First-principles data

1. Ag5F (space group P-3m1), (0001) surface: the study of adsorption in HSE06 (starting from r2SCAN's structures) ΔE_ads(CO) at the HSE06 level -0.44 eV
2. ordered Hg0.5Zn0.5Te (space group No. 122), (102)-oriented surface, slab: large: the study of adsorption in HSE06 (starting from r2SCAN+rVV10's structures) ΔE_ads(CO) at the HSE06 level -0.14 eV
3. TmMoO4Br (space group No. 12), (001)-oriented surface: the study of adsorption in HSE06 (starting from r2SCAN's structures) ΔE_ads(CO) at the HSE06 level -0.35 eV, ΔE_ads(H2O) at the HSE06 level -0.84 eV, CO adsorption energy minus H2O adsorption energy with the HSE06 hybrid functional 0.49 eV
4. Ba3HfTi2O9 (space group P-3m1), (10-10) surface, slab: large: the study of adsorption in HSE06 (starting from r2SCAN's structures) ΔE_ads(CO) at the HSE06 level -0.21 eV